Simulation summary

HSE06 predicts that the (10-10) surface of AlAg2Ba [P6_3/mmc] (d_slab = 4.0 Å) has a calculated E_g of 0.00 eV.
HSE06 predicts that Cu2ZnSnSeTe3 [Cm] (remark: doubtful) has a calculated E_g of 0.48 eV.
HSE06 predicts that the (10-10) surface of Pd6Ca2As3 [P-62m] (d_slab = 12.6 Å) has a calculated E_g of 0.00 eV.
GAM gives Sn2CdMgF12 [I4/mmm] a calculated E_g of 0.00 eV.
r²SCAN+SOC predicts that the (10-10) surface of AlRuZr [P-62m] (d_slab = 21.0 Å) has a calculated E_g of 0.00 eV.
SOGGA predicts that the (1 1 0) surface of GaZn2Ag8 [C2/m] (d_slab = 7.8 Å) has a calculated E_g of 0.00 eV.
HSE06 predicts that a (110) film of Al2PAs (about 8 Å thick) has a calculated E_g of 1.90 eV.
HSE06 predicts that a slab model of the (101) surface of Al4AuPd (film thickness ~14 Å, {111}-oriented with respect to the parent cubic axes) has a calculated E_g of 0.00 eV.
HSE12 predicts that the (110) surface of Sc5RhGa4 [P4/mmm] (9.3 Å film) has a calculated E_g of 0.00 eV.
HLE17 predicts that Zn2CuBa [R3m] has a calculated E_g of 0.00 eV.
HSE06 gives Mg2CaP2O8 [P-3] a calculated E_g of 6.80 eV.
HSE06 gives the (10-10) surface of ZnNi2Co [R-3m] (d_slab = 5.8 Å) a calculated E_g of 0.00 eV.